Calculated properties

Compound	Symmetry	Theory	Remark	Effective mass of electrons [m_0]
BaSiCl₅F	I4mm, No. 107	PBEsol	doubtful	0.81